Computed values

Calculations on an In atom (in CH3In; bonded to C, and to C and Si of the surface) of reacted InMe3 (split into CH3In (on C and Si), CH3 (on Si) and CH3 (on C)) on unterminated 4H-SiC(11-20) surface (0.93 nm⁻² coverage) with r2SCAN+rVV10 (remark: other products may be lower) yield an In-C bond distance of 2.15 Å, a distance from adsorbate In to the bonded surface C atom of 2.48 Å, a distance from adsorbate In to the bonded surface Si atom of 2.59 Å and a height relative to the topmost heavy atom of the surface before adsorption of 1.6 Å.